Simulation summary

W₃Ge₂Si₄ [I4/mmm]; PET-OMAD-S (machine-learned potential); volume 14 Å³ per atom